Computed values

Task: estimate the derived from G0W0 from HSE06 result for Ag2HgZnBr4 (I-42m).
Answer: widening of HSE06's gap by G0W0 1.29 eV

Task: estimate the derived from G0W0 from HSE06 result for monoclinic Zr<sub>2</sub>P<sub>3</sub>NO<sub>13</sub> (Cc) (start: HSE06).
Answer: widening of HSE06's gap by G0W0 1.94 eV

Task: estimate the derived from G0W0 from HSE06 result for orthorhombic ordered RbSe<sub>0.25</sub>S<sub>0.75</sub> (Cmmm) (start: HSE06).
Answer: widening of HSE06's gap by G0W0 1.64 eV

Q: What does derived from G0W0 from HSE06 give for CdSnBr6 (R-3)?
A: The widening of HSE06's gap by G0W0 is 0.87 eV.

Q: What does derived from G0W0 from HSE06 give for triclinic CsN<sub>3</sub>O<sub>6</sub> (P1)?
A: The widening of HSE06's gap by G0W0 is 2.47 eV.

Q: What does derived from G0W0 from HSE06 give for PtN2 (Pa-3)?
A: The widening of HSE06's gap by G0W0 is 0.04 eV.

Q: What does derived from G0W0 from HSE06 give for monoclinic PbMgCd<sub>4</sub>O<sub>8</sub>H<sub>6</sub>F<sub>4</sub> (Pm)?
A: The widening of HSE06's gap by G0W0 is 1.22 eV.